Simulation summary

crystal, method, remark, result
the reaction CH3CH(CH3)CHC(CH3)CH3* → CH3C(CH3)CHC(CH3)CH3* + H* on Ru(0001), rev-vdW-DF2, this method missed its lab check, forward activation barrier from the adsorbed reactant 0.19 eV; E_TS − E(gas-phase reactant) -1.16 eV
reaction Mo(CH2CHCH2)(Cp)* → Mo(Cp)* + CH2CHCH2* on Mo(321), RPBE//rev-vdW-DF2, -, forward activation barrier from the adsorbed reactant 0.95 eV
CF2* → CF* + F* on Ir(211), optB88-vdW//rev-vdW-DF2, the same calculation in rev-vdW-DF2 missed its lab check, forward activation barrier from the adsorbed reactant 0.66 eV
the reaction CH2CH(CH2)O* → CH2CH(CH)O* + H* on Rh(211), r2SCAN+rVV10//rev-vdW-DF2, the same calculation in rev-vdW-DF2 missed its lab check; the slab's lower magnetic state isn't used, forward activation barrier from the adsorbed reactant 0.20 eV